With r2SCAN, we obtain for monoclinic WO3 in P21/c (+4.5% shear strain between [010] and [001]) an electron effective mass of 0.52 m_e. In the lab, unstrained WO3 (P21/c) shows an electron mass of 0.9 m_e (298 K, approximate value). Calculations on ordered Cd$_{0.2}$Zn$_{0.8}$O in Immm, orthorhombic with BEEF-vdW yield an electron effective mass of 0.16 m_e. Calculations on SSe$_5$Sn$_2$Ti in P3m1, trigonal (with the lattice vectors of HfSn$_2$SSe$_5$) with SCAN yield an electron effective mass of 0.44 m_e. With HSE06, we obtain for ScIn2GaN4 in Cmmm an electron effective mass of 0.17 m_e. Calculations on La$_3$O$_9$ScY$_2$ in P3m1, trigonal with PBEsol (remark: doubtful) yield an electron effective mass of 2.15 m_e. Calculations on ordered Mg$_{0.375}$Cd$_{0.25}$Zn$_{0.375}$O in Cm, monoclinic with WC yield an electron effective mass of 0.20 m_e. Calculations on Pb$_7$Se$_3$Te$_4$ in R$\bar{3}$m, rhombohedral (uniaxial [0001] strain of +0.8%) with PBEsol yield an electron effective mass of 0.12 m_e. Calculations on body-centered cubic argon with PBEsol+D3(BJ)-ATM yield an electron effective mass of 0.60 m_e. Experiment gives Ar (solid, Fm-3m) an electron mass of 0.45 m_e (from Wannier series of methyl iodide impurity, impurity absorption spectra). Calculations on silicon disulfide in I4/mcm, tetragonal (with the lattice vectors of SiSe$_2$) with rev-vdW-DF2 yield an electron effective mass of 0.67 m_e. Calculations on O$_3$PdTe in P2$_1$/m, monoclinic with r2SCAN+rVV10 yield an electron effective mass of 0.64 m_e. With LAK, we obtain for C$_5$CuN$_6$OOs in I4mm, tetragonal (remark: doubtful) an electron effective mass of 2.73 m_e. Calculations on LiNa$_2$SbSe$_4$ in I$\bar{4}$, tetragonal with PBEsol (remark: doubtful: it relaxed to a cell whose proportions differ from the given one's by over 8%) yield an electron effective mass of 0.74 m_e. Calculations on S$_4$SbSr in P$\bar{1}$, triclinic (biaxially strained by -1.5% in the (001) plane) with r2SCAN yield an electron effective mass of 0.59 m_e. Calculations on ilmenite-type MgGeO3 in R-3 with PBEsol yield an electron effective mass of 0.33 m_e. With PBEsol, we obtain for BeZn4S3Se2 in R3m an electron effective mass of 0.16 m_e. With GLLB-SC, we obtain for ordered Cd$_{0.25}$Mg$_{0.5}$Zn$_{0.25}$Te in Pmm2, orthorhombic an electron effective mass of 0.16 m_e. Calculations on Al4PAsSb2 in Cm (+1.5% uniaxial strain along [001]) with HSE06 (remark: doubtful) yield an electron effective mass of 0.33 m_e. With r2SCAN, we obtain for ordered Mg$_{0.75}$Hg$_{0.25}$Te$_{0.25}$Se$_{0.75}$ in Imm2, orthorhombic an electron effective mass of 0.18 m_e. With LDA, we obtain for silane in I$\bar{4}$3m, cubic an electron effective mass of 0.77 m_e. Calculations on C8H12O4 in P-1 (at 4 GPa) with optB88-vdW yield an electron effective mass of 3.44 m_e. With r2SCAN, we obtain for Mg$_2$P$_2$Sr in I4/mmm, tetragonal an electron effective mass of 0.30 m_e. With HSEsol+SOC, we obtain for Ba2Si3O8 in P21 (+1.5% biaxial strain in the (001) plane, other dimensions held) an electron effective mass of 0.46 m_e. Calculations on Ag$_6$PSbSe$_6$ in R3, rhombohedral with PBEsol yield an electron effective mass of 0.34 m_e. With MS0, we obtain for Ca2AuO2Cl in R-3m (-1% biaxial strain in the (0001) plane) an electron effective mass of 0.52 m_e.